formula & space group & system & functional & remark & net magnetic moment [μB per atom] & expt. \\
\hline
Re4SSeTe6 & P3m1 & - & rSCAN & doubtful & 0.3 & - \\
L10 PdFe & - & spins alternating (100) planes & GGA-PBE & - & 0.0 & PdFe (disordered fcc, Fm-3m): saturation moment per atom = 1.5 μB (298 K, atomically disordered) \\